When La2Hf2O5Se2 in I4/mmm is calculated with B3PW91, the calculated smallest direct gap is 3.243 eV and the median energy of the optical transitions is 8.064 eV. When Sc2GeS4 in Fd-3m (with the lattice vectors of Sc2GeSe4) is calculated with PBE0, the calculated smallest direct gap is 2.770 eV.